Calculated properties

At the r²SCAN level, Nb4S4Ta (I4/m) shows a bulk modulus of 146 GPa. According to r²SCAN, KLiMgTe2 (P2_1/c) has a bulk modulus of 23 GPa. According to r²SCAN, In2Na2Te3 (C2/m) has a bulk modulus of 21 GPa. According to r²SCAN, GaGe3Nb5 (P6_3/mcm) has a bulk modulus of 182 GPa.